First-principles data

We ran LDA on CsTlK2I4 [P2/m] and found that its heat of formation is -1.53 eV atom⁻¹.
When AgAl4Ni2Ru [P4/mmm] is calculated with HSE06, the heat of formation is -0.55 eV atom⁻¹.